Calculated properties

Crystal	Symmetry	Functional	Result
Ca3(BO3)P	P63/mmc	r2SCAN meta-GGA	net spin moment 0.00 μ_B/atom
In2SbSe	P4/mmm	r²SCAN+rVV10	ωp,a 5.88 eV; plasma frequency ωp along b 5.88 eV; ωp (E ∥ c) 5.78 eV; largest plasma energy ħω_p along any direction 5.88 eV
Al3AsSe3	Cm	r2SCAN meta-GGA	G-modulus 28 GPa; tensile modulus 69 GPa
Sc5GeTe4	C2/m	r²SCAN+rVV10	photon-energy span of the hyperbolic band 0.00 eV; C* 2; CIELAB lightness 64.5; a* -1; CIELAB yellow-blue coordinate b* 1; minimum ħω_p over polarizations 2.52 eV